- TiSi (Pnma), randomly placed N atoms on Si sites, 6.2 per 100 lattice sites, or 12% of the Si sites: DFT-PBEsol (remark: many defects may have changed form on relaxing) minimum interatomic distance r$_{min}$ for N-N pairs 2.86 Å, d$_{min}$(N–Si) 2.76 Å, d$_{min}$(N–Ti) 1.89 Å, minimum interatomic distance r$_{min}$ for Si-Si pairs 2.33 Å, d$_{min}$(Si–Ti) 2.42 Å, minimum interatomic distance r$_{min}$ for Ti-Ti pairs 2.77 Å